Simulation summary

Compound	Symmetry	Functional	Remark	Enthalpy of mixing ΔH_mix from the P4/nmm end members CaCuTeF and CaAgTeF [meV atom⁻¹]
tetragonal Ca4CuAg3Te4F4	I-42m	r²SCAN	-	12.38
tetragonal Ca2CuAgTe2F2	P-4m2	PBEsol+D3	doubtful: it includes the strain energy of another functional's geometry	1.284